gaseous WCl5(NMe3)⁺, singlet, cation of: pentachloro(trimethylamine)tungsten
functional: ωB97X-D3(BJ)
largest Cl-W-N angle: 175 degrees